At the PW6B95-D3(BJ)//ωB97X-D3(BJ) level, the gas-phase oxidative addition Ir(EtCp)(CO) + CH3CH2I → Ir(C2H5)(EtCp)I(CO) (remark: the same calculation in ωB97M-V missed its lab check on activation energies; strong spin-orbit coupling is left out; backside and radical paths weren't searched) shows an activation enthalpy at 298 K (from separated reactants, singlet path) of -43.2 kJ/mol.
According to PW6B95-D3(BJ)//ωB97X-D3(BJ), the gas-phase protolysis BCl2F + HF → BClF2 + HCl (remark: the same calculation in ωB97M-V missed its lab check on activation energies) has an activation enthalpy at 298 K (from separated reactants, singlet path) of 50.8 kJ/mol.
At the CCSD(T)//ωB97X-D3(BJ) level, the homogeneous gas-phase protolytic reaction between Mo(NH₂)F₅ and NH₃ producing Mo(NH₂)₂F₄ and HF (remark: the same calculation in ωB97M-V missed its lab check on activation energies; its basis overbinds saddles with such heavy atoms, so the barrier is probably too low) shows an activation enthalpy at 298 K (from separated reactants, singlet path) of 30.4 kJ/mol.
At the r²SCAN-D4//ωB97X-D3(BJ) level, the gas-phase protolysis SiCl(CH3)(NH2)2 + NH3 → SiCl(NH2)3 + CH4 (remark: the same calculation in ωB97M-V missed its lab check on activation energies) shows an activation enthalpy at 298 K (from separated reactants, singlet path) of 140.8 kJ/mol.
According to CCSD(T)//ωB97X-D3(BJ), the gas-phase ligand exchange RhCl3 + SiH(CH3)3 → RhHCl2 + SiCl(CH3)3 (remark: not checked against measurements; the saddle lies below the separated products; a ground state's spin is unsure; its basis overbinds saddles with such heavy atoms, so the barrier is probably too low) has an activation enthalpy at 298 K (from separated reactants, singlet path) of -138.6 kJ/mol.
According to r²SCAN-D4//ωB97X-D3(BJ), the homogeneous gas-phase protolytic reaction between Ti(OH)₃I and H₂O producing Ti(OH)₄ and HI (remark: the same calculation in ωB97M-V missed its lab check on activation energies; the saddle lies below the separated products) has an activation enthalpy at 298 K (from separated reactants, singlet path) of -1.6 kJ/mol.
According to r²SCAN-D4//ωB97X-D3(BJ), the gas-phase protolysis GeH4 + (CH3)3CNH2 → GeH3NHC(CH3)3 + H2 (remark: the same calculation in ωB97M-V missed its lab check on activation energies) has an activation enthalpy at 298 K (from separated reactants, singlet path) of 179.9 kJ/mol.
According to ωB97M-V//ωB97X-D3(BJ), the gas-phase abstraction IrH(CO)4 + O → Ir(CO)4 + OH (remark: this method missed its lab check on activation energies; strong spin-orbit coupling is left out) has an activation enthalpy at 298 K (from separated reactants, triplet path) of -5.0 kJ/mol.
According to PBE0-D3(BJ)//ωB97X-D3(BJ), the gas-phase abstraction MoHCp(CO)3 + Cl → MoCp(CO)3 + HCl (remark: the same calculation in ωB97M-V missed its lab check on activation energies) has an activation enthalpy at 298 K (from separated reactants, doublet path) of -96.6 kJ/mol.
According to ωB97M-V//ωB97X-D3(BJ), the protolytic cleavage of a ligand from WBr₅ by HN(CH₃)₂ yielding W(N(CH₃)₂)Br₄ and HBr in the gas phase (remark: this method missed its lab check on activation energies; strong spin-orbit coupling is left out) has an activation enthalpy at 298 K (from separated reactants, doublet path) of 19.2 kJ/mol.
According to r²SCAN-D4//ωB97X-D3(BJ), the vapor-phase conversion of TaBr₅ and GeH₄ into TaHBr₄ and GeH₃Br by exchange of ligands (remark: not checked against measurements) has an activation enthalpy at 298 K (from separated reactants, singlet path) of 83.7 kJ/mol.
According to r²SCAN-D4//ωB97X-D3(BJ), the gas-phase protolytic release of EtCpH from (EtCp)Rh(CO)2 by HCl, leaving RhCl(CO)₂ (EtCpH: 1-ethylcyclopentadiene) (remark: the same calculation in ωB97M-V missed its lab check on activation energies; the saddle lies below the separated products) has an activation enthalpy at 298 K (from separated reactants, singlet path) of 77.0 kJ/mol.